Simulation summary

non-crystalline InGaZnO<sub>4</sub> formed by cooling at 3 kelvin per picosecond, O atom (bonded to 1 In, 2 Ga and 1 Zn; 2.84 Å from the defect) at an O vacancy (charge +2; the missing O was bonded to 3 In; nearest metals In at 2.3 Å, In at 2.6 Å, In at 2.7 Å, Ga at 2.8 Å and Ga at 3.1 Å) | HSE06 on r2SCAN geometries (remark: such values missed their lab check; a learned potential made the glass) | quadrupole coupling C_Q of ¹⁷O -1.68 MHz